Formula; System; Theory; Remark; Substitutional-solute segregation energy to the CoSi2 fracture surface from bulk CoSi2 (negative for favorable segregation) [eV]
Ru substituting for Co at the coincidence interface of Si-terminated CoSi2(111) with Ru(0001); solute coverage 1 atom per 0.86 nm², 7:13 coincidence cell, 5.2° rotation, Ru strained 2% and 2%; r2SCAN; "not checked against measurements; an idealized interface, with no sites tried inside the Ru; the conductor would break within itself first"; -0.52